DFT results

According to CHGNet 0.3.0+D3(BJ) (machine-learned potential), a (11-20)-oriented surface of copper indium sulfide in P63/mmc, No. 194 (3.9 Å slab) has an E_surf of 0.3 J m-2.